Calculated properties

crystal & space group & functional & result \\
\hline
YCrGeO5 & Pbam, no. 55 & Boltzmann equation in r2SCAN+U & coherence fraction κC/κL at 600 K (r2SCAN+U, BTE) 21.00 %; r2SCAN+U BTE mode-averaged phonon linewidth normalized by frequency at 600 K 3.60 % \\
uranium(IV) silicate (USiO4) & I41/amd, no. 141 & Boltzmann equation in r2SCAN+U & coherence fraction κC/κL at 600 K (r2SCAN+U, BTE) 6.00 %; κ_lat anisotropy ratio (max/min) at 600 K from BTE calculations using r2SCAN with a Hubbard U correction 1.20; r2SCAN+U BTE mode-averaged phonon linewidth normalized by frequency at 600 K 2.10 % \\